DFT results

According to LDA on r²SCAN+rVV10 geometries, a polar o-phase (Pca21) Hf0.5Zr0.5O2 (111) film with 6 layers of metal ions and vacuum on both sides (polar axis c, Hf and Zr in alternate planes, with 1 × (OH⁻ added on the positive face and H⁺ added on the negative face), doped with 1 La for Hf and 1 interstitial H per 45 Å² cell, dopants in the outermost cation layer at the polarization's negative face) (remark: the same calculation in r2SCAN+rVV10 missed its lab check) has a ΔE_seg referenced to the film's central layers (negative if exothermic) of -2.139 eV per La.
At the RPBE//rev-vdW-DF2 level, the reaction AlH(CH3)2* → AlH(CH3)* + CH3* on Al/Sc-terminated Al3Sc(111) precovered with 5.2 I per nm² (supercell area of 1.16 nm²) (remark: this method puts whole depositions too far uphill; an adsorbed state may be short-lived) shows an energy change of the surface reaction, each species adsorbed on its own of 0.07 eV.
According to HSE06, substitutional Pd on the Ga site (Pd(Ga)) in zinc-blende GaP (total magnetic moment 2 μB for q = -1 and 1 μB for q = -2) (remark: the spin is unsure) has a (−2/−1) thermodynamic transition level above the valence band edge of 1.42 eV and a (−2/−1) thermodynamic transition level below the conduction band edge of 0.84 eV.
According to r²SCAN+rVV10, a free-standing (0001) film of 4 cation layers cut from hexagonal (P-3m1) La2O3 (N-substituted ending, 1 replacements of 3 O by 2 N per face per 53 Å² cell, 2×2, hkl relative to a 3.9 Å × 3.9 Å × 6.1 Å cell) (remark: not checked against measurements) has a mean metal–ligand bond distance ⟨d⟩ in metal layer 1 numbered from the surface and averaged over the two faces of 2.425 Å and a mean metal–ligand bond distance ⟨d⟩ in metal layer 2 numbered from the surface and averaged over the two faces of 2.445 Å.
According to DD-PBE0 on HSE06 geometries, an In–Cr defect pair (In(Si)–Cr(i)) in diamond cubic Si (#227) (charge 0, spin 5/2, about C3v symmetry, nucleus: Si with 3 Si at 2.33 to 2.37 Å, 1 In at 2.60 Å and 1 Cr at 2.81 Å, 2.81 Å from the atom with the most spin, mean of 3 alike) has an atomic spin population (Voronoi partitioning) of 0.059 electrons.
According to PBEsol on rescaled r²SCAN geometries (VASP), Be on B's site at the coherent twin boundary on (111) in BP (F-43m) (a rotation twin, charge -1, relative to its site in the bulk on the polar fault's lower-energy side) (remark: not checked against measurements; uncertain by about 0.005 eV from the potential step across the fault) has a relative energy of the site in a hexagonally stacked layer 1.0 Å from the fault centre towards the anion-terminated face of -0.025 eV and a site energy ΔE in a cubic stacking environment, 1.6 Å from the centre of the planar defect towards the cation-terminated face of -0.050 eV.
At the DD-PBE0 on r²SCAN+rVV10 geometries level, the Ruddlesden-Popper form of Ca4Ti3O10 ((001) film at +2% biaxial strain, space group Pc) (remark: not checked against measurements; the Ruddlesden-Popper cell can't hold tilts that may lower it) shows a calculated band gap of 4.2 eV.
At the r²SCAN+rVV10 level, the band of the O-H stretch of weakly hydrogen-bonded OH bonded to Si (3 modes per cell) at the reacting site after the step O-SiMe3* + Si2Cl6 → O-Si(SiCl3)Cl2* + SiMe3Cl (earlier: SiMe3(NMe2) binds at O-H and loses NMe2 as HNMe2; SiCl3 = trichlorosilyl) on (101)-oriented alpha-cristobalite SiO2 with 4.9 Q3 Si-OH surface sites per nm² (1.6 nm² surface cell) (remark: the product may have lower forms) shows a mean bond distance of the stretching bonds of 0.965 Å, an axial component of the bond's Cartesian interatomic force constant of 48.4 eV/Å² and a hydrogen-bond length from H to Cl or O of 2.49 Å.
At the HSE06 level, substitutional Y on the Te site (Y(Te)) in paratellurite (TeO2) shows a distance between Y and its nearest neighbor O in the +1 charge state of 2.20 Å and an Y dopant offset from the lattice site at q = +1 of 0.63 Å.
At the HISS level, single hydrogen atom at an oxygen vacancy site in amorphous In-Sn-Zn oxide, cation ratio In:Sn:Zn = 1:1:1 (site-averaged value) (remark: a learned potential made the glass; not checked against measurements) shows an insertion energy per H into the vacancy from H2 gas, empty charge state 0, filled charge state +1, E_F = CBM (negative means favourable) of -0.30 eV and an insertion energy per H into the vacancy from H2 gas, empty charge state +2, filled charge state +1, E_F = CBM (negative means favourable) of -0.73 eV.
According to r²SCAN+rVV10 on r²SCAN geometries, decohesion between adjacent (100) planes in cubic BaZrO3 (#221) (cubic perovskite structure, cleaved across a 2.10 Å interlayer gap, exposing an Zr,O layer on one surface and an Ba,O layer on the opposite surface) (remark: not checked against measurements; may depend on the slab's thickness) has a relaxed work of separation W_sep in the 1×1 surface cell (both surfaces combined) of 2.70 J/m² and a sum of the unrelaxed surface energies of the two cleavage faces (γ_1 + γ_2) of 2.94 J/m².
At the r²SCAN with a full core hole level, an O atom (neighbours Ga at 1.87 Å (which has 5 O), Ga at 1.88 Å (3 O), In at 2.08 Å (5 O); 2.57 Å from the defect) at an O vacancy (charge 0; the missing O was bonded to 1 In and 2 Ga; nearest metals Ga at 1.6 Å, Ga at 1.6 Å, In at 2.9 Å, Ga at 3.1 Å and Zn at 3.1 Å) in amorphous phase of In-Ga-Zn-O with 1:2:1 cation stoichiometry (remark: such values missed their lab check; a learned potential made the glass) shows a chemical shift of the O K absorption edge onset vs. the same atom with the defect absent of -0.39 eV and an O K-edge XAS spectral centroid relative to that of the same atom in the absence of the defect of -0.05 eV.
According to rev-vdW-DF2, the reaction Rh(CH2CHCHCH2)(Cp)* → Rh(CH2CHCHCH2)* + (Cp)* on Rh(211) precovered with 11.2 H per nm² (1.78 nm² cell) (remark: this method missed its lab check on clean surfaces' barriers) has an E_TS − E_IS, with the adsorbed reactant as initial state of 0.32 eV and a transition-state level on the energy profile, with the gas-phase reactant as zero of -2.52 eV.
At the r²SCAN-D4//ωB97X-D3(BJ) level, the gas-phase dissociation SbH(iPr)2 → Sb(iPr)2 + H (remark: not checked against measurements) shows a bond dissociation energy (BDE) at 0 K of 2.76 eV.
According to HSE06-D3(BJ)//r²SCAN+rVV10, the etch step (*N)3Si(OH) + H2O(g) + H2O(g) → (*N)2Si(OH)2 + *NH + H2O(g) (H2O breaking the Si-N back bond, with a second H2O as the proton's relay) on β-Si3N4(10-10) with surface group densities of 4.5 nm⁻² for NH2 and 4.5 nm⁻² for NH (cell area 1.32 nm²) (remark: r2SCAN+rVV10 missed its lab check on barriers) has an E_a (from the adsorbed state) of 2.76 eV, a transition-state energy relative to the separated reactants of 1.52 eV and an E(TS) − E(adsorbed products) of 1.47 eV.
At the HSE06 ΔSCF level, a Si atom (bonded to 4 Si at 2.36 to 2.37 Å; 2.9 Å from the defect's centre; 2.0 Å into the Si from the interface) at interstitial H (charge -1; 1.9 Å into the Si from the interface) in a stack of pseudomorphic Si on Si0.75Ge0.25(001) (remark: atoms' shifts narrowly missed their lab check; one small model of the interface; the frozen core made Si's shifts 12% too large in test molecules; includes this model's interface dipole) shows a Si 2p core-level shift relative to the mean binding energy inside defect-free Si0.75Ge0.25 of -0.29 eV.
According to r²SCAN+rVV10, the band of the torsion of CH3 bonded to three Mo (one mode per cell) at the reacting site after the step Pt(MeCp)Me3 → Pt(MeCp)Me2* + Me* on clean Mo(110) (1.1 nm² surface cell) (remark: not checked against measurements; other bonds also changed, which the equation doesn't show; the product may have lower forms) has an absolute IR intensity A per cell (E-field perpendicular to the surface) of 0.0 km/mol.
At the ωB97X-D3(BJ) level, the reactant complex of the gas-phase oxidative addition Rh(C2H4)(acac) + HF → RhH(C2H4)(acac)F (singlet; acac: acetylacetonate) shows a F-H internuclear distance for the bond broken in going from reactants to products of 0.95 Å, a Mayer bond order for the fluorine–hydrogen bond that undergoes cleavage in the reaction of 0.88, a Rh–F distance (bond formed in the reaction) of 2.29 Å, a Mayer bond order (MBO) of the Rh–F bond created during the reaction of 0.24, a Rh–H distance (bond formed in the reaction) of 2.34 Å and a Mayer bond order (MBO) of the Rh–H bond created during the reaction of 0.00.
According to HSE06 on r²SCAN+rVV10 geometries, a free-standing (100) film of 6 cation layers cut from non-polar orthorhombic (Pbcn) ZrO2 (indexed on a 5.0 × 5.6 × 5.2 Å cell, with 1 × (O replaced by NH) on each face per 29 Å² cell) (remark: not checked against measurements; the Pbcn crystal isn't quite a minimum; it may have no barrier to the lower form; sensitive to the arrangement of H; only metastable) has a magnitude of the vacuum-level step across the film of 0.00 eV.
According to HSE06, Cd on Mg's site in MgO (Fm-3m) (net spin 1 μB at charge +1 and 0 μB at charge 0) (remark: from an extrapolated curve; such barriers missed their lab check, and real ones can be far lower) has a Marcus hole-capture barrier, q = 0 of 0.09 eV.
According to HSE06, a Be–vacancy defect pair (Be(Ga)–Va(Ga)) in beta-Ga2O3 (#12) (charge -1, spin 1/2, on the Ga site with 4 O at a mean 1.84 Å and the Ga site with 6 O at a mean 2.00 Å, about C1 symmetry, nucleus: Ga with 4 O at 1.80 to 1.97 Å, 2.78 Å from the atom with the most spin) (remark: this charge is never the stable one; the ground state is unsure) has a ⁶⁹Ga quadrupolar coupling constant C_Q of 48.6 MHz, a quadrupole asymmetry parameter of 0.64, an atomic spin population (Voronoi partitioning) of -0.001 electrons, a s contribution to the site's PAW-sphere spin magnetisation of -0.002 electrons, a net p-electron spin within the atom's projector augmented-wave sphere of -0.004 electrons and a d-orbital spin population in the atom's PAW sphere of 0.003 electrons.
At the B3LYP-D4/C-PCM level, the second reaction intermediate in the oxidation of the Ge–Si bond of a GeH(OH)2-SiH3 cluster (model of SiGe) by H2SO5 in water (3 further explicit waters, etchant at 1 mol/L, its parts already together, multistep oxidation; at this point: with the bond broken and nothing in its place) shows a length of the Ge–Si bond to the leaving group of 4.248 Å.
According to transition-state theory with Eckart tunneling on ωB97M-V//ωB97X-D3(BJ), TaBr5 + (CH3)3CNH2 → Ta((CH3)3CNH)Br4 + HBr (protonolysis, gas phase) (remark: this method missed its lab check on rates) has a log10 k_HPL at 100 °C (k in cm³/molecule/s) of -20.0, a log10 k_HPL at 200 °C (k in cm³/molecule/s) of -19.1, a log10 k_HPL at 300 °C (k in cm³/molecule/s) of -18.4 and a log10 k_HPL at 400 °C (k in cm³/molecule/s) of -18.0.
At the HSE06 level, an added P atom (bonded to 2 Si at 2.23 to 2.24 Å and 1 Al at 2.64 Å; 0.5 Å into the Si from the interface) at a Si dangling bond (backed by two Si and one O) with P in place of the Si (charge -2; 0.5 Å into the Si from the interface) in a stack of (001)Si/Al2O3 structure (remark: one small model of the interface; includes a wider rearrangement of the stack; the defect has rebonded away from its first site) shows a phosphorus partial atomic charge (IAO scheme, ground state) of -0.40 e.
According to r²SCAN, wurtzite Al0.67Sc0.33N alloyed with Zn and Si at 2.08% and 2.08% of the cation sites, respectively (unstressed, one Al30Sc16SiZnN48 SQS, uniform polarity inversion across the flat-layer hexagonal state) (remark: the same calculation in r2SCAN+rVV10 missed its lab check; real films switch at far lower fields) has an intrinsic coercive field from the maximum slope of the switching path, forward of 13.7 MV/cm and an intrinsic switching field from the maximum slope of the energy path, backward of 13.1 MV/cm.
At the HSE06 on r²SCAN geometries level, hexagonal ZnO (#186) (wurtzite phase, strained uniaxially along the (10-10) normal, zero transverse strain) (remark: not checked against measurements) shows a σ_ideal (uniaxial strain, est. at r2SCAN ε_peak) of 24.6 GPa.
At the RPBE on rescaled rev-vdW-DF2 geometries level, the N/Ru(10-11) adlayer (nitrogen coverage 4.5 nm⁻²) (remark: the same calculation in rev-vdW-DF2 missed its lab check on pure metals) shows a mean adsorption energy per N atom, N taken from gaseous NH3 minus 3/2 H2, negative if exothermic of 0.25 eV.
According to HSE06, substitutional Os on the Ti site (Os(Ti)) in rutile (TiO2) (charge +3, spin 1/2, about D2h symmetry, nucleus: Os with 6 O at 1.84 to 1.88 Å, part of the defect and with the most spin) (remark: transition-metal guests' couplings missed their lab check; the orbital term is left out, and may be large; the isotropic part lacks core polarization; in a test radical the isotropic part was over 25% off the all-electron value) has a ¹⁸⁹Os anisotropic hyperfine parameter b (A_∥ = a + 2b) of -80.3 MHz.
At the BEEF-vdW on rev-vdW-DF2 geometries level, an ordered monolayer of the amine C10H6F17N (R-NH2 → RNH2*, R = 1H,1H,2H,2H-perfluorodecyl) on bare tetragonal SrTiO3(001), TiO2-ended (2.2 molecules/nm², 2 per cell) (remark: not checked against measurements) shows an energy change per molecule on reaction of the gas with the uncoated surface (negative if energy is released) of -1.79 eV.
At the B2GP-PLYP-D3(BJ)//ωB97X-D3(BJ) level, the gas-phase dissociative electron attachment e⁻ + SeMe(OtBu) → SeMe⁻ + OtBu (remark: not checked against measurements) shows an E_th (thermochemical, 0 K) of 0.67 eV.
According to r²SCAN on r²SCAN+rVV10 geometries, the reaction Si-C + H2S → Si-SH + H-C of one molecule with one Si-C bond in H-free a-SiO_xC_y with 9 at.% C (cell composition Si42C10O64) (attack at Si bearing 2 O and 2 C, at one 2.05 Å bond selected for a low-energy TS, leaving C attached to 4 Si with its other bonds at 100°, 101° and 113° to this one) (remark: barely checked against measurements; the glass is a bond-switching model; probably about 0.2 eV too low, to judge by coupled cluster on molecules) has a reaction barrier measured from the free molecule and the empty glass of 1.88 eV and an energy barrier relative to the most stable pre-reaction complex at the bond of 2.04 eV.
According to ωB97M(2) with measured sublimation enthalpies, the reaction Co(tmeda)Cl2(g) + 2/3 NH3(g) → Co(s) + CH3N(CH3)CHCHN(CH3)CH3(g) + H2(g) + 1/3 N2(g) + 2 HCl(g) (tmeda: tetramethylethylenediamine) (remark: the same calculation in ωB97M-V missed its lab check) has a Δ_rH(298 K) of 2.95 eV.